DFT results

compound & space group & theory & effective mass of electrons [m_0] \\
\hline
S2Si & P2_1/c & PBEsol+D3(BJ) & 0.58 \\